First-principles data

(100)-oriented Si slab with a 2×1 reconstruction and every dimer atom singly terminated by Cl, one impact of a neutral 50 eV Ar atom, incident along the normal, on a line that passes 0.51 Å from Cl 1.9 Å above the top and 0.27 Å from Si at the top, slab at 0 K, at the moment of the greatest force on the projectile
functional: r2SCAN molecular dynamics
remark: one trajectory, not a mean
force F exerted on the projectile: 61.8 eV/Å
nearest-neighbour projectile–Cl separation dNN: 1.40 Å
projectile depth below the topmost host atom (negative if above): -2.99 Å
projectile kinetic energy Ek: 19.02 eV

pristine platinum (111) surface, one impact of a neutral 6.8 eV Xe atom, incident at 30° from the normal, on a line that passes 1.00 Å from Pt at the top and 1.90 Å from Pt at the top, slab at 0 K, at the moment of the greatest force on the projectile
functional: r2SCAN molecular dynamics
remark: one trajectory, not a mean
force F exerted on the projectile: 13.4 eV/Å
nearest-neighbour projectile–Pt separation dNN: 2.13 Å
projectile depth below the topmost host atom (negative if above): -1.73 Å
projectile kinetic energy Ek: 1.99 eV

m-HfO₂(1̄11) fluorinated to 18.3 F atoms/nm², one impact of a neutral 50 eV Ar atom, incident along the normal, on a line that passes 1.14 Å from F 1.0 Å above the top and 1.30 Å from Hf 0.5 Å below the top, slab at 0 K, at the moment of the greatest force on the projectile
functional: r2SCAN molecular dynamics
remark: one trajectory, not a mean
force F exerted on the projectile: 28.3 eV/Å
nearest-neighbour projectile–Hf separation dNN: 1.83 Å
projectile depth below the topmost host atom (negative if above): -0.44 Å
projectile kinetic energy Ek: 19.49 eV

bare W(100), one impact of a neutral 8 eV He atom, incident along the normal, on a line that passes 0.77 Å from W at the top and 1.23 Å from W 1.5 Å below the top, slab at 0 K, at the moment of the greatest force on the projectile
functional: r2SCAN molecular dynamics
remark: one trajectory, not a mean
force F exerted on the projectile: 25.8 eV/Å
nearest-neighbour projectile–W separation dNN: 1.29 Å
projectile depth below the topmost host atom (negative if above): -0.96 Å
projectile kinetic energy Ek: 1.97 eV

monolayer of MoS2, one impact of a neutral 15 eV Ar atom, incident along the normal, aimed at a point 0.1 Å from the highest atom, which is S, on a line that passes 0.10 Å from S at the top and 1.73 Å from Mo 1.6 Å below the top, slab at 0 K, at the moment of the greatest force on the projectile
functional: r2SCAN molecular dynamics
remark: one trajectory, not a mean
force F exerted on the projectile: 17.3 eV/Å
nearest-neighbour projectile–S separation dNN: 1.80 Å
projectile depth below the topmost host atom (negative if above): -1.56 Å
projectile kinetic energy Ek: 4.99 eV